Computed values

crystal & symmetry & theory & tin electric field gradient (Vzz) [×10²¹ V/m²] & η of the EFG at Sn \\
\hline
Ca2N2Sn & Cmce & DFT (r2SCAN) & 17.6 & 0.37 \\